Computed values

Formula; Symmetry; System; Method; Remark; Result
O-vacancy defect near the interface of an amorphous HfO2 film on amorphous InGaZn4O7; -; 1.8 Å into the amorphous HfO2 from interface 2, at a site bonded to 3 Hf; HSE06 hybrid DFT; "one site in one model; shallow levels aren't counted; the defect moves or rebonds away from this site; a lower structure may be missing"; stable charge across the gap of amorphous InGaZn4O7 2 e
nonpolar orthorhombic Pbcn HfO2 co-doped with 6.25 cat.% Y and 6.25 cat.% Sc and charge-compensated by vacancies on 3.12% of the oxygen sites; -; stress-free, one quasi-random Hf28Y2Sc2O62 cell; DFT (PBEsol); not checked against measurements; energy relative to the polar Pca21 phase 94.7 meV per formula unit
H-covered 4H-SiC(0001) with bilayer steps, apart from the reacting sites; -; reaction F* + H* → HF(g) (recombinative desorption) at two neighbouring atoms of a step's edge (C-F and C-H), 2.62 nm² cell; HSE06-D3(BJ)//r2SCAN+rVV10; "not checked against measurements; its electronic state is in doubt; other bonds change too; the surface rearranged as it relaxed"; "reaction energy (to the adsorbed products, before desorption) 2.46 eV; desorption energy of the gaseous product 0.20 eV"
Rh deposition on an Rh(211) substrate by thermal ALD with sequential exposures to Rh(CH2CHCH2)(CO)2 and then N2H4; -; doses: 10 Pa for 2 s then 100 Pa for 10 s, with 5 s purges; a mean-field microkinetic model on rev-vdW-DF2 (worse than guessing on published processes); "this model missed its lab check; every site acts as a step edge in the model; the precursor already loosens a ligand as it lands; the model has no sink for the precursor's carbon, so any that stays limits growth; self-limited growth"; net Rh growth per cycle (400 °C) 7.0 atoms/nm²
HfRuSi; Ima2; r2SCAN structure, axes c < a < b; DFT (PBEsol); -; mean Fermi velocity 3.54 ×10⁵ m/s
copper; #225; step edge parallel to [010] between (100) terraces, unreconstructed, one layer high, from the vicinal (701) surface with terraces 12.5 Å wide; r2SCAN+rVV10 on rescaled PBEsol geometries; such dipoles came out smaller than the few measured ones; step dipole moment per period (positive if it lowers the work function) 0.106 D
H-containing amorphous SiBCN (8 at.% H, simulated as Si28B24N54C8H10); -; reaction B-N + H2O → B-OH + H-N of one molecule with one B-N bond, at one 1.45 Å bond picked for a low transition state, with the attacked B bonded to 3 N, and the leaving N to 1 H and 2 B at angles of 104° and 118° to the bond; r2SCAN+rVV10; "not checked against measurements; the glass is a bond-switching model; other bonds change too; this glass's gap and easiest reactions may be those of defects"; energy of the molecule beside the bond before it reacts (relative to the free gas and the empty glass) -1.10 eV
gas-phase reaction HfF4(NCMe) → HfF4 + MeCN; -; NCMe: acetonitrile; PBE0-D3(BJ); not checked against measurements; "bond dissociation enthalpy at 298 K 71.9 kJ/mol; reaction entropy at 298 K and 1 bar 129 J/(mol K)"
O(2×2)/Ru(0001) surface with hcp-site O at 1/4 ML coverage; -; "surface Ru atom (bonded to H, O and 9 Ru, and to B of the adsorbate; 1.0 Å below the adsorbate-free surface's top heavy atom; one of 2 alike) beside reacted B2H6 (split into B2H5 (on Ru) and H (on Ru)), coverage 0.99 per nm²"; r2SCAN ΔSCF on r2SCAN+rVV10 geometries; "its lab check passed, but had no case like this; other products may be lower"; "core-level Ru 3d5/2 binding energy (from the Fermi level, calibrated to one measured line) 280.28 eV; core-level Ru 3d5/2 binding-energy shift (relative to the substrate's own line) 0.28 eV; initial-state part of the Ru 3d5/2 shift (relative to the substrate's own line) 0.23 eV; final-state (screening) part of the Ru 3d5/2 shift (relative to the substrate's own line) 0.05 eV"
gallium nitride; -; phosphorus on the gallium site, charge +2, atom: N with 1 P at 1.69 Å and 3 Ga at 2.07 to 2.08 Å, 1.7 Å from the defect; r2SCAN ΔSCF; such values missed their lab check; "core-level N 1s binding-energy shift (relative to the perfect crystal) 1.80 eV; initial-state part of the N 1s shift (relative to the perfect crystal) 1.73 eV; final-state (screening) part of the N 1s shift (relative to the perfect crystal) 0.07 eV"
CH3Cl adsorbed on Ni/Si-terminated NiSi(010) (axes b < a < c); -; -; detailed balance with unit sticking on rev-vdW-DF2; this method missed its lab check on binding energies; "log10 of the desorption rate constant in s⁻¹ (200 °C) 11.4; log10 of the desorption rate constant in s⁻¹ (300 °C) 12.0; log10 of the desorption rate constant in s⁻¹ (400 °C) 12.3"
amorphous In-Zn oxide (In:Zn = 2:1); -; "O atom (bonded to 1 In and 3 Zn; 2.84 Å from the defect) at an O vacancy holding two H (charge +2; as one H on metal and a hydroxyl; the missing O was bonded to 2 In and 2 Zn; nearest metals In at 2.0 Å, Zn at 2.1 Å, In at 2.7 Å, Zn at 3.3 Å and Zn at 3.4 Å)"; LAK on r2SCAN geometries; "such values missed their lab check; a learned potential made the glass"; quadrupole coupling C_Q of ¹⁷O -2.24 MHz